Computed values

compound & space group & case & method & remark & result \\
\hline
LaYO₃ & Pmn2₁ & - & MACE-MPA-0 (machine-learned potential) & - & volume per atom 14.6 A^3/atom \\
VAu₃ & P4/nmm & (100) surface, 9.3 Å thick film & DFT-LDA & - & WF 4.87 eV \\
Pd₅AuAs & P4/mmm & neutral missing As atom (V_{As}), vs. pure elements, 28 atoms/cell & r²SCAN & - & formation energy E_f 3.00 eV \\
Ba2RuH6 & Fm-3m & neutral Ru vacancy, 36-atom cell, from the pure elements & BLYP & - & formation energy E_f 5.59 eV \\
Ga₂AlBAs₄ & Cm & - & WC & doubtful: it includes the strain energy of another functional's geometry & formation energy -0.16 eV/atom \\
K₅Li₃O₄ & P-43m & - & GGA-PBEsol & - & CBM effective mass 0.44 m0 \\
K₂CdGeSe₄ & I-42m & (001) surface, 6.8 Å thick film & PET-MAD-S 1.6 (machine-learned potential) & - & surface energy σ 0.68 J/m² \\
V₈Co & I4/mmm & (110) surface, 18.5 Å thick film & GGA-PBEsol & - & electronic density of states near the Fermi level (within about 0.2 eV) 1.155 states/eV per atom \\